Q: What does OFR2 give for the point defect Cd(Ga) (site 2 of 3) in In₅Ga₃P₅Sb₃ (P1, no. 1) (1/6 substitution) (remark: doubtful: it includes the strain energy of another functional's geometry)?
A: The ΔE_sub is 0.9 eV.